First-principles data

Formula & Symmetry & Method & Result \\
\hline
C2H4N8O6 & P-1, triclinic & r²SCAN+rVV10 & mean Bader charge (C) 0.86 e; mean Bader charge (H) 0.50 e; mean Bader charge (O) -0.41 e; mean Bader charge (N) -0.16 e \\
Al3Au2IrZrHf2 & Amm2, orthorhombic & DFT-r2SCAN & unscreened plasma energy of free electrons 2.85 eV; least unscreened plasma energy over polarisations 2.15 eV; lowest plasmon 15.94 eV; sunlight absorbed by an opaque piece 47 %; daylight through a 10 nm film 26 %; width of hyperbolic range 0.00 eV \\
TcThBr & R-3m, rhombohedral & r²SCAN+rVV10 & states at Fermi level with spin-orbit coupling 0.62 per eV per atom \\
Nb5Ta2Ti4 & P-1, triclinic & DFT-r2SCAN & states at Fermi level with spin-orbit coupling 1.47 per eV per atom; cohesive energy with spin-orbit coupling 5.91 eV/atom \\
Am4Zr3TiO14 & R-3m & DFT-r2SCAN & effective density of valence states at 300 K 5.3e+20 per cm³; distance to the next valence band of its spin 0.00 eV; distance to the valence top of the other spin 2.14 eV \\
ScAgCaS3 & P2_1/m, monoclinic & DFT-r2SCAN & r2SCAN gap without the coupling 0.93 eV \\
RhCo2Te6 & C2/m, monoclinic & DFT-r2SCAN & permittivity at 633 nm (ε1) 8.6; permittivity at 633 nm (ε2) 26 \\
Mn2Rb3Br7 & I4/mmm, tetragonal & r²SCAN+U+rVV10 & net magnetic moment 0.00 μB/atom \\